Simulation summary

DFT (r2SCAN) run on MgPdPt (Pnma) finished: ε1 at 633 nm = -6.9, optical dielectric constant (imaginary part, 633 nm) = 21
r2SCAN+U run on BaCo2P2O8 (P21/c) finished: b-axis hole effective mass = 4.2 m0, mh* (5° from c) = 14 m0
DFT (r2SCAN) run on Sc4BCl6 (Pbam) finished: D_calc = 2.55 g/cm3
DFT (r2SCAN) run on RaCN2 (R-3m) finished: NN C–N separation = 1.23 Å, NN Ra–N separation = 2.90 Å
r2SCAN+rVV10 run on nickel phosphorus triselenide (NiPSe3) (R-3) finished: formation enthalpy = -0.3 eV atom⁻¹
r2SCAN shifted to the HSE06 gap run on triclinic neodymium orthoborate (remark: 4f levels left out) finished: photon energy hν at the 1 per micron onset of direct absorption = 7.02 eV, calculated onset energy in excess of the band gap Eg = 0.23 eV, photon energy hν at the 10 per micron onset of direct absorption = 7.52 eV, α_dir(589 nm) = 0.00 per μm, theoretical maximum power conversion efficiency of a 0.5 μm thick solar cell from direct absorption = 0.0 %
r2SCAN+rVV10 run on C12H14N4 (P-1) finished: stiffness coefficient c24 = -1.7 GPa, stiffness coefficient c25 = -1.3 GPa, stiffness coefficient c26 = 0.9 GPa, stiffness coefficient c34 = 2.6 GPa, stiffness coefficient c35 = 22.4 GPa, stiffness coefficient c36 = 4.7 GPa
DFT (r2SCAN) run on RhSr2Si (Amm2) finished: Vzz at the Rh nucleus = -4.03 ×10²¹ V/m², Rh quadrupolar asymmetry parameter ηQ = 0.07, Vzz at the Si nucleus = -2.06 ×10²¹ V/m², Si quadrupolar asymmetry parameter ηQ = 0.94
r2SCAN+U run on RaMnCO3F2 (P63/m) finished: abs(m_spin) on Mn (SOC) = 4.15 Bohr magnetons
r2SCAN+U run on CrLiBO3 (P-1) finished: E_hull = 111 meV/atom, D_calc = 3.33 g/cm3
r2SCAN+rVV10 run on Ag2RbTeBr8 (P-1) finished: effective mass of electrons = 3.40 m0
r2SCAN+rVV10 run on PbRb4P2Se8 (Ibam) finished: Vzz at the Pb nucleus = -9.97 ×10²¹ V/m², Pb quadrupolar asymmetry parameter ηQ = 0.31, Vzz at the P nucleus = 1.13 ×10²¹ V/m², P quadrupolar asymmetry parameter ηQ = 0.27